Calculated properties

Formula & Space group & Case & Method & Remark & Result \\
\hline
hexagonal SrAgBi & P6$_3$mc & on the lattice of CaAgBi & PBEsol & - & softest optical mode frequency at q = 0 (negative if unstable) 68.29 1/cm \\
trigonal Ti$_2$W$_7$ & P$\bar{3}$m1 & - & PBEsol & - & density of states N(E) averaged over approximately E$_F$ ± 0.2 eV 0.721 states/eV per atom; G$_H$ 101.9 GPa; E$_{Hill}$ 271.6 GPa; elastic stiffness coefficient c$_{11}$ 397.2 GPa; elastic stiffness coefficient c$_{12}$ 210.2 GPa; elastic stiffness coefficient c$_{13}$ 200.9 GPa \\
tetragonal Cd$_2$GeTe$_4$ & I$\bar{4}$ & - & SCAN & - & hole effective mass (harmonic mean over directions) 0.212 m₀ \\
orthorhombic CdMgTe$_2$ & Pmm2 & - & PBEsol & without LO-TO splitting & highest phonon wavenumber at q = 0 (without LO–TO splitting) 277 1/cm \\
MnNi4 & Immm & - & HSE06 & doubtful: it relaxed to a cell whose proportions differ from the given one's by over 8% & calculated band gap 0.00 eV \\
AgCu2Bi & Pmmn & on the lattice of InCu2Bi & N12 & - & density of states N(E) averaged over approximately E$_F$ ± 0.2 eV 0.431 states/eV per atom \\
tetragonal CdSn$_3$Se$_4$ & P4/mmm & - & WC & - & density of states N(E) averaged over approximately E$_F$ ± 0.2 eV 0.112 states/eV per atom \\
trigonal CuPd$_2$In$_3$ & P$\bar{3}$m1 & - & HSE06 & without LO-TO splitting & highest phonon wavenumber at q = 0 (without LO–TO splitting) 150 1/cm \\